At the HSE06 hybrid DFT level, substitutional P on the Te site (PTe) in KBiSTe [R3m, no. 160] (sublattice concentration 1/7) (remark: doubtful: the moment doesn't fit the electron count, so bands are partly filled on this k-mesh) shows a calculated widest gap near the Fermi level of 1.812 eV, a calculated gap between filled and empty levels of 0.000 eV, a net spin moment of the cell of 0.522 μB and a largest spin moment on one atom of 0.035 μB. According to r2SCAN meta-GGA, a neutral Te-on-S antisite defect (TeS) in Cd<sub>2</sub>Zn<sub>2</sub>STe<sub>3</sub> [Pm, no. 6] (supercell size: 32 atoms) has a calculated widest gap near the Fermi level of 1.379 eV and a calculated gap between filled and empty levels of 1.379 eV. According to TASK, substitutional W on the Nb site (WNb) in half-Heusler NbCoGe (sublattice concentration 1/8) (remark: doubtful: the moment doesn't fit the electron count, so bands are partly filled on this k-mesh) has a calculated widest gap near the Fermi level of 1.221 eV and a calculated gap between filled and empty levels of 0.000 eV. When Cu2ZnGeS4 (I-42m) is measured, the band gap is 2.25 eV (stannite, 300 K, direct). At the DFT-LDA level, stannite copper zinc germanium sulfide [I-42m, no. 121] shows a calculated widest gap near the Fermi level of 0.449 eV and a calculated gap between filled and empty levels of 0.449 eV. According to HSE06 hybrid DFT, substitutional Fe on the Zn site (FeZn) in stannite-type CZTS (sublattice concentration 1/4) has a calculated widest gap near the Fermi level of 1.278 eV, a calculated gap between filled and empty levels of 1.278 eV, a net spin moment of the cell of 4 μB and a largest spin moment on one atom of 3.525 μB. At the HSE06 hybrid DFT level, Sr<sub>2</sub>MgPoO<sub>6</sub> [C2/m, no. 12] shows a calculated widest gap near the Fermi level of 3.103 eV and a calculated gap between filled and empty levels of 2.695 eV. According to RS-DDH, substitutional Os on the Ru site (OsRu) in CaRuO<sub>4</sub> [I4<sub>1</sub>/amd, no. 141] (sublattice concentration 1/8) has a calculated widest gap near the Fermi level of 1.954 eV, a calculated gap between filled and empty levels of 1.954 eV, a net spin moment of the cell of 0.000 μB and a largest spin moment on one atom of 0.911 μB. As measured, undoped HfO2 (amorphous) has a band gap of 5.7 eV (electron energy loss spectroscopy). At the DD-RSH-CAM level, substitutional Fe on the Hf site (FeHf) in cotunnite hafnium oxide [Pnma, no. 62] (sublattice concentration 1/8) (remark: doubtful) shows a calculated widest gap near the Fermi level of 2.397 eV.